| Formula | Symmetry | Case | Functional | Remark | Result |
|---|---|---|---|---|---|
| α-quartz silicon(IV) oxide | P3₂21, no. 154 | Al-for-Si substitution (Al_Si), charge 0, spin 1/2, about C1 symmetry, nucleus: O with 1 Si at 1.60 Å and 1 Al at 1.71 Å, 2.67 Å from the atom with the most spin | DD-PBE0 on HSE06 geometries | HSE06, which gave the structure, may spread the hole too far | isotropic hyperfine parameter a for ¹⁷O -14.6 MHz; A_dip(¹⁷O) (A∥ = A_iso + 2A_dip) -9.86 MHz; spin density integrated over the atom's Voronoi cell 0.053 electrons |
| monoclinic hafnium(IV) oxide | - | S-for-O substitution (S_O), charge +1, spin 1/2, on the O site with 3 Hf at a mean 2.08 Å, about C1 symmetry, nucleus: O with 4 Hf at 2.16 to 2.28 Å, 2.82 Å from the atom with the most spin | PBEsol on HSE06 geometries | this charge is never the stable one | isotropic hyperfine parameter a for ¹⁷O -14.6 MHz; A_dip(¹⁷O) (A∥ = A_iso + 2A_dip) -8.57 MHz; eQV_zz/h at the ¹⁷O nucleus -0.64 MHz; spin density integrated over the atom's Voronoi cell 0.058 electrons |